## Ta₂MoS₅Se (Cm), atomically thin sheet, 2 layers
r²SCAN+rVV10 results
density of states within about 0.2 eV of the Fermi level: 0.584 states/eV per atom

## VSn₂, (0001)-cut slab, about 7 Å thick
GGA-PBEsol results
density of states within about 0.2 eV of the Fermi level: 1.164 states/eV per atom
spin polarisation near the Fermi level: 38.28 %
largest spin moment on one atom: 2.159 μB

## V₂WMo₂(101̄1) surface (R3̄m), 3.6 Å film
r²SCAN+rVV10 results
density of states within about 0.2 eV of the Fermi level: 1.432 states/eV per atom

## ScIrBi(110) surface (F4̄3m), 11.3 Å film
vdW-DF-cx results
density of states within about 0.2 eV of the Fermi level: 0.784 states/eV per atom

## Sc₃PtZn₃Si₂(101̄0) surface (P6̄2m), 5.6 Å film
r²SCAN results
density of states within about 0.2 eV of the Fermi level: 0.384 states/eV per atom

## Sc₃BiTe₂(001) surface (Immm), 18.6 Å film
LDA results
density of states within about 0.2 eV of the Fermi level: 0.807 states/eV per atom

## MgRuRhSi(110) surface (F4̄3m), 6.3 Å film
LDA results
remark: doubtful
density of states within about 0.2 eV of the Fermi level: 0.733 states/eV per atom

## SrCuZnGe₂, (100)-cut slab, about 9 Å thick (on the ordered crystal's own axes), with In for the outermost Zn
mBEEF results
density of states within about 0.2 eV of the Fermi level: 0.418 states/eV per atom

## FeCo₂(110) surface (C2/m), 6.8 Å film
HSE06 results
density of states within about 0.2 eV of the Fermi level: 0.223 states/eV per atom
spin polarisation near the Fermi level: -8.12 %
largest spin moment on one atom: 3.285 μB

## Sc₄RuCo(100) surface (I422), 15.6 Å film
r²SCAN+rVV10 results
density of states within about 0.2 eV of the Fermi level: 0.814 states/eV per atom

## Zr₅Mo (P4/mmm)
r²SCAN results
density of states within about 0.2 eV of the Fermi level: 1.497 states/eV per atom

## Ni3Si4 (R-3m), (10-11) surface, 9.3 Å film
HSE06 results
density of states within about 0.2 eV of the Fermi level: 0.325 states/eV per atom

## BaSrCu₂Si₂, (112̄0)-cut slab, about 8 Å thick, with La for the outermost Ba
vdW-DF3-opt2 results
density of states within about 0.2 eV of the Fermi level: 0.774 states/eV per atom

## Ru5Ir (P-62m), (10-10) surface, 12.1 Å film
GGA-PBEsol results
density of states within about 0.2 eV of the Fermi level: 1.291 states/eV per atom

## La3Pd2NiSn3 (P-62m), (10-10) surface, 6.6 Å film
optPBE-vdW results
density of states within about 0.2 eV of the Fermi level: 0.855 states/eV per atom

## La₃GaO(110) surface (C2/m), 12.4 Å film
HSE06 results
density of states within about 0.2 eV of the Fermi level: 0.609 states/eV per atom

## TaPt(110) surface (Pmma), 8.7 Å film
r²SCAN results
density of states within about 0.2 eV of the Fermi level: 0.674 states/eV per atom

## YMnNiGe₂(100) surface (I4̄m2), 6.0 Å film
GGA-PBEsol results
density of states within about 0.2 eV of the Fermi level: 0.818 states/eV per atom
largest spin moment on one atom: 3.258 μB

## Ti6VRh5 (Cmmm), (010) surface, 19.3 Å film
r²SCAN results
density of states within about 0.2 eV of the Fermi level: 0.735 states/eV per atom

## FeNi₅Ga₂(100) surface (I4/mmm), 9.2 Å film
r²SCAN results
density of states within about 0.2 eV of the Fermi level: 0.674 states/eV per atom
largest spin moment on one atom: 3.364 μB

## MnFeAl₂ (Fm3̄m)
optPBE-vdW results
density of states within about 0.2 eV of the Fermi level: 1.190 states/eV per atom
mean Fermi velocity: 2.061 10⁵ m/s
spin polarisation near the Fermi level: -82.67 %
largest spin moment on one atom: 2.212 μB

## Mg2LaPd2 (I4/mmm), (100) surface, 10.3 Å film
optB88-vdW results
remark: doubtful
density of states within about 0.2 eV of the Fermi level: 0.469 states/eV per atom

## Co₂PtNi₂, (110)-cut slab, about 7 Å thick (on the ordered crystal's own axes), with Pd for the outermost Pt
r²SCAN results
density of states within about 0.2 eV of the Fermi level: 1.021 states/eV per atom
spin polarisation near the Fermi level: -70.53 %
largest spin moment on one atom: 2.086 μB

## MnP-type RhGe(001) surface, 12.9 Å film
r²SCAN results
density of states within about 0.2 eV of the Fermi level: 0.432 states/eV per atom

## MgHfZn (P4/nmm), (100) surface, 8.0 Å film
rev-vdW-DF2 results
density of states within about 0.2 eV of the Fermi level: 0.686 states/eV per atom

## HfTiZnGa (I-4m2)
LDA results
density of states within about 0.2 eV of the Fermi level: 0.809 states/eV per atom
mean Fermi velocity: 3.265 10⁵ m/s

## CuFeSb, (100)-cut slab, about 8 Å thick, with Au for the outermost Cu
HSE06 results
density of states within about 0.2 eV of the Fermi level: 0.279 states/eV per atom
spin polarisation near the Fermi level: 30.97 %
largest spin moment on one atom: 3.156 μB

## CoNi2 (P-3m1)
r²SCAN-L results
density of states within about 0.2 eV of the Fermi level: 1.112 states/eV per atom
mean Fermi velocity: 3.250 10⁵ m/s
spin polarisation near the Fermi level: -73.73 %
largest spin moment on one atom: 1.743 μB

## HfCoSi2 (Cmcm), (001) surface, 7.8 Å film
HSEsol results
density of states within about 0.2 eV of the Fermi level: 0.318 states/eV per atom

## Sm₂BiO₂(101) surface (I4/mmm), 11.3 Å film
GGA-PBEsol results
remark: doubtful
density of states within about 0.2 eV of the Fermi level: 3.227 states/eV per atom

## IrCuZnGa(100) surface (I4̄m2), 7.6 Å film
TM results
density of states within about 0.2 eV of the Fermi level: 0.405 states/eV per atom

## MgScCu₂Ga₂ (P3̄m1)
GGA-PBEsol results
density of states within about 0.2 eV of the Fermi level: 0.433 states/eV per atom
shear modulus (Hill average): 51.55 GPa
Young's modulus (Hill average): 128.6 GPa
elastic constant C11: 197.7 GPa
elastic constant C12: 64.53 GPa
elastic constant C13: 34.75 GPa